Calculated properties

pyrite-type zinc diselenide(110) surface, 6.7 Å film / GGA-PBE / mean NN distance 2.457 Å / slab thickness d between the centres of the outermost atoms 6.539 Å / shortest interatomic contact 2.415 Å
ordered PbSe0.5S0.5(110) surface in P4/mmm, 12.2 Å film / GGA-PBE / mean NN distance 2.795 Å / slab thickness d between the centres of the outermost atoms 9.155 Å / shortest interatomic contact 2.715 Å
theta-aluminium oxide(100) surface, 11.5 Å film / GGA-PBEsol / mean NN distance 1.798 Å / slab thickness d between the centres of the outermost atoms 9.658 Å / shortest interatomic contact 1.762 Å
CSiSn2(11-20) surface in P3m1, 5.9 Å film / GGA-PBE / mean NN distance 2.284 Å / slab thickness d between the centres of the outermost atoms 5.008 Å / shortest interatomic contact 2.111 Å
vanadium(IV) oxide (VO2), (100) surface slab, about 11 Å thick, with Se for the outermost O / GGA-PBEsol / mean NN distance 1.918 Å / thickness excluding van der Waals radii 12.57 Å / nearest-neighbour distance from a substitution site to the rest of the slab 2.424 Å
BOW4(100) surface in I-4m2, 6.5 Å film / GGA-PBE / mean NN distance 2.136 Å / slab thickness d between the centres of the outermost atoms 5.678 Å / shortest interatomic contact 2.003 Å
CN5Zr6(100) surface in C2/m, 4.8 Å film / LDA / mean NN distance 2.209 Å / slab thickness d between the centres of the outermost atoms 3.064 Å / shortest interatomic contact 2.185 Å
CdMg2Te5Zn2(010) surface in Imm2, 6.7 Å film / r²SCAN / mean NN distance 2.689 Å / slab thickness d between the centres of the outermost atoms 4.906 Å / shortest interatomic contact 2.606 Å
antifluorite Be2B in Fm-3m, (111) surface, 10.6 Å film / GGA-PBE / mean NN distance 1.952 Å / slab thickness d between the centres of the outermost atoms 8.848 Å / shortest interatomic contact 1.926 Å
ScNbCo2Sb2 in R3m, (11-20) surface, 6.3 Å film / LDA / mean NN distance 2.458 Å / slab thickness d between the centres of the outermost atoms 4.516 Å / shortest interatomic contact 2.338 Å
InGaAlAs3 in P3m1, (11-20) surface, 4.2 Å film / GGA-PBE / mean NN distance 2.464 Å / slab thickness d between the centres of the outermost atoms 2.891 Å / shortest interatomic contact 2.419 Å
AlInN5Sc3(010) surface in Cm, 4.5 Å film / GGA-PBEsol / mean NN distance 2.105 Å / slab thickness d between the centres of the outermost atoms 2.384 Å / shortest interatomic contact 2.005 Å
iron platinum (FePt), (110) surface slab, about 11 Å thick ({100} on the underlying cubic axes), with Mn for the outermost Fe / GGA-PBEsol / mean NN distance 2.645 Å / thickness excluding van der Waals radii 9.670 Å / nearest-neighbour distance from a substitution site to the rest of the slab 2.659 Å
PtSeTe in P3m1, 2D form, 1 layer / PBE+D3(BJ) / mean NN distance 2.597 Å / thickness excluding van der Waals radii 2.733 Å / a-axis lattice constant 3.846 Å
NbSTe in R3m, 2D form, 1 layer / PBE+D3(BJ) / mean NN distance 2.577 Å / thickness excluding van der Waals radii 3.380 Å / a-axis lattice constant 3.483 Å
zinc telluride (ZnTe) in P6422, (10-10) surface, 9.9 Å film / GGA-PBEsol / mean NN distance 2.604 Å / slab thickness d between the centres of the outermost atoms 7.761 Å / shortest interatomic contact 2.557 Å